DFT results

| compound | space group | system | theory | remark | formation energy per atom [eV atom⁻¹] | observed |
|---|---|---|---|---|---|---|
| Li2MnFeV2O8 | C2/m | - | LDA | doubtful: it includes the strain energy of another functional's geometry | -2.4 | - |
| monoclinic ScSb3Se2Te4 | Pm | - | PET-MAD-S 1.6+D3(BJ) (machine-learned potential) | - | -0.6 | - |
| rhombohedral NaLiNb2O6 | R3 | - | LDA | - | -2.9 | - |
| trigonal Pb3Zr2TiO9 | P3m1 | - | PBEsol | - | -2.5 | - |
| AgAuRe2O8 | I-4 | - | MACE-MPA-0 (machine-learned potential) | - | -1.3 | - |
| InGa2Te3 | - | two-dimensional crystal | PBE | doubtful: it includes the strain energy of another functional's geometry | -0.3 | - |
| orthorhombic MgZnCd2O4 | Amm2 | - | SCAN | - | -1.7 | - |
| trigonal Ga2AlAs2Sb | P3m1 | - | rSCAN | doubtful: it includes the strain energy of another functional's geometry | -0.4 | - |
| ZrTiO4 | P21 | - | r2SCAN+rVV10 | doubtful: it includes the strain energy of another functional's geometry | -3.6 | ZrTiO4 (Pbcn): formation enthalpy = -2024.1 kJ/mol, or -3.4964 eV/atom (298 K) |
| monoclinic In2Al8P5Sb4As | Cm | - | MACE-MPA-0 (machine-learned potential) | - | -0.3 | - |
| tetragonal Ta3B2 | P4/mbm | - | LDA | doubtful: it includes the strain energy of another functional's geometry | -0.7 | - |
| rhombohedral lithium gallium ditelluride (LiGaTe2) | R3m | - | SevenNet-l3i5 (machine-learned potential) | - | -0.6 | - |